Simulation summary

crystal	space group	system	method	remark	result
dicalcium aluminate	Ima2, no. 46	Sc dopant on a Ca site, substitution level 1/8	hybrid DFT (HSE06)	-	lattice constant a 14.19 Å; unit cell dimension b 5.413 Å; c 5.253 Å; mean dopant-site bond length (CN = 7) 2.369 Å; change in average atomic volume -0.681 %
ZnIn6SiN8	P-42m, no. 111	Al dopant on a Si site, substitution level 1/4	DFT (r2SCAN)	-	lattice constant a 4.833 Å; c 9.732 Å; mean dopant-site bond length (CN = 4) 1.908 Å; change in average atomic volume 0.417 %
CsLaS2	R-3m, no. 166	As dopant on a S site, substitution level 1/14	DFT (r2SCAN)	-	lattice constant a 4.362 Å; c 24.22 Å; mean dopant-site bond length (CN = 3) 3.067 Å; change in average atomic volume 1.163 %
spinel GeCu2O4	-	Ni dopant on a Cu site, substitution level 1/8	hybrid DFT (HSE06)	not the ground state	lattice constant a 5.609 Å; c 9.393 Å; mean dopant-site bond length (CN = 4) 2.001 Å; change in average atomic volume -3.384 %
Ca3PdGa3Ge2	P-62m, no. 189	-	DFT (r2SCAN)	-	lattice constant a 6.960 Å; c 4.350 Å; ρ 5.287 g cm⁻³; mean nearest-neighbour distance 2.794 Å; shortest nearest-neighbor distance 2.719 Å
ScV3Ru4	P4/mmm, no. 123	Ti dopant on a vanadium site (site 2 of 3), substitution level 1/12	DFT (r2SCAN)	-	lattice constant a 4.290 Å; c 6.096 Å; mean dopant-site bond length (CN = 8) 2.675 Å; change in average atomic volume 0.533 %
BeCu2SiTe4	I-42m, no. 121	Cd dopant on a Cu site, x_Cd = 12.5%	DFT (r2SCAN)	-	lattice constant a 5.885 Å; c 11.94 Å; mean dopant-site bond length (CN = 4) 2.765 Å; change in average atomic volume 2.943 %
Pt3Cu2In	C2/m, no. 12	Pd dopant on a Pt site (next to 6 Cu, 2 In and 4 Pt), substitution level 1/18	DFT (r2SCAN)	-	lattice constant a 4.076 Å; unit cell dimension b 12.18 Å; c 7.113 Å; mean dopant-site bond length (CN = 12) 2.746 Å; change in average atomic volume -0.078 %
Pb3Sn2HgTe6	Pm	Sb substituting for Te (next to 5 Pb and 1 Sn), 1 in 12	DFT (r2SCAN)	doubtful: the cells may differ in a second way, such as a distortion that only some of them made, so their differences needn't come from the stated change	lattice constant a 7.957 Å; c 11.09 Å
Sn4GeTe5	I4	-	hybrid DFT (HSE06)	-	lattice constant a 9.940 Å; c 6.356 Å; ρ 6.269 g cm⁻³; mean nearest-neighbour distance 2.965 Å; shortest nearest-neighbor distance 2.775 Å
A-site-ordered perovskite CaCu3Mn4O12	-	Bi dopant on a Mn site, substitution level 1/8	DFT (r2SCAN)	-	lattice constant a 7.326 Å; mean dopant-site bond length (CN = 6) 2.075 Å; change in average atomic volume 4.679 %
Sc2InAlN4	Pmm2, no. 25	-	DFT (r2SCAN)	-	lattice constant a 3.138 Å; unit cell dimension b 4.482 Å; c 12.57 Å
Ta3Ni	Pm-3n, no. 223	Co dopant on a Ni site, substitution level 1/8	DFT (r2SCAN)	-	lattice constant a 5.062 Å; mean dopant-site bond length (CN = 12) 2.820 Å; change in average atomic volume -0.121 %
rhombohedral ScCuO2	-	Al dopant on a Cu site, substitution level 1/7	DFT (r2SCAN)	-	lattice constant a 3.237 Å; c 16.87 Å; mean dopant-site bond length (CN = 2) 1.756 Å; change in average atomic volume 0.619 %
Hf4ZnN2	P21/m	-	DFT (r2SCAN)	-	lattice constant a 3.303 Å; unit cell dimension b 11.42 Å; c 5.763 Å
VCo2Pt	P4/mmm, no. 123	-	DFT (r2SCAN)	doubtful	lattice constant a 3.683 Å; c 3.660 Å
CdZn2S2Te	P3m1, no. 156	-	hybrid DFT (HSE06)	-	lattice constant a 4.120 Å; c 10.10 Å; ρ 4.863 g cm⁻³; mean nearest-neighbour distance 2.455 Å; shortest nearest-neighbor distance 2.332 Å
stannite-type copper zinc germanium sulfide	-	Co dopant on a Cu site, substitution level 1/10	DFT (r2SCAN)	-	lattice constant a 5.272 Å; c 10.66 Å; change in average atomic volume 0.011 %
Ti5Ga2N3	R-3m, no. 166	Hf dopant on a Ti site (site 1 of 3), x_Hf = 6.67%	DFT (r2SCAN)	-	lattice constant a 3.011 Å; c 47.33 Å; mean dopant-site bond length (CN = 6) 2.184 Å; change in average atomic volume 1.480 %
Ta2CrFe3	R-3m, no. 166	-	DFT-PBEsol	-	lattice constant a 4.811 Å; c 11.38 Å; ρ 12.70 g cm⁻³; mean nearest-neighbour distance 2.479 Å; avg. distance from Fe to its 12 NNs 2.583 Å
In4GaP3Sb2	I-4m2	-	DFT (r2SCAN)	-	lattice constant a 4.290 Å; c 30.45 Å
TiMn2Al	P4/mmm	-	DFT-PBEsol	-	lattice constant a 4.076 Å; c 3.060 Å
Ni5Al2Ge	C2/m, no. 12	Cu dopant on an Al site, substitution level 1/8	DFT (r2SCAN)	-	lattice constant a 5.184 Å; unit cell dimension b 5.183 Å; c 7.243 Å; mean dopant-site bond length (CN = 12) 2.516 Å; change in average atomic volume -0.614 %
Ta6GaSb	Pm-3, no. 200	Mo dopant on a Ta site, substitution level 1/24	DFT (r2SCAN)	-	lattice constant a 5.214 Å; mean dopant-site bond length (CN = 14) 3.020 Å; change in average atomic volume -0.526 %